Q: What does MACE-MPA-0 (machine-learned potential) give for Cr5Ir in P4/mmm (at 2 GPa)?
A: The mean atomic volume is 12 Å^3/atom.

Task: estimate the BEEF-vdW result for rhombohedral Cr₂Co₃Sn₂ in No. 160.
Answer: DOS within ~0.2 eV of EF 1.040 states/eV per atom, spin polarization near the Fermi level 87.87 % and maximum spin magnetic moment on a single atom 2.518 μB

Q: What does DFT (PBEsol) give for tetragonal strontium stannate in No. 140 (-3.6% uniaxial strain parallel to [110])?
A: The strong-absorption onset (α = 10 μm⁻¹) is 3.479 eV, the R(589 nm) is 14.76 %, the refractive index at a wavelength of 589 nm is 2.248, the k (589 nm) is 0.005, the refractive index at a wavelength of 193 nm is 2.528 and the k (193 nm) is 0.771.

Task: estimate the HSE06 hybrid DFT result for orthorhombic MnCo₄Al₂Cd in No. 47 (at the lattice parameters of MnCo₄Al₂In).
Answer: DOS within ~0.2 eV of EF 0.361 states/eV per atom, spin polarization near the Fermi level -28.40 % and maximum spin magnetic moment on a single atom 3.838 μB

Q: What does r2SCAN meta-GGA give for monoclinic Sc₄ZrO in No. 15?
A: The mean atomic volume is 20 Å^3/atom.

Task: estimate the r²SCAN+rVV10 result for trigonal NbMoSe₄ in No. 164.
Answer: DOS within ~0.4 eV of EF 0.381 states/eV per atom

Q: What does GAM give for rhombohedral Mn₂CrGeS₆ in No. 146 (remark: doubtful: it includes the strain energy of another functional's geometry)?
A: The ΔHf is -0.3 eV per atom.

Q: What does LAK give for cubic RhPtAgAl in No. 216?
A: The mean atomic volume is 16 Å^3/atom.

Task: estimate the DFT-LDA result for orthorhombic CO₂ (carbon dioxide) in No. 64 (at a pressure of 2 GPa).
Answer: conduction-band effective mass 1.21 m0

Task: estimate the HSE06 hybrid DFT result for tetragonal VWMoPd in No. 107.
Answer: DOS within ~0.4 eV of EF 0.511 states/eV per atom

Task: estimate the r2SCAN meta-GGA result for rhombohedral Sr₂RhAl in No. 160.
Answer: bulk modulus B0 28 GPa

Q: What does PET-OMAD-S (machine-learned potential) give for cubic Li₂MoSe₄ in No. 227?
A: The bulk modulus B0 is 36 GPa.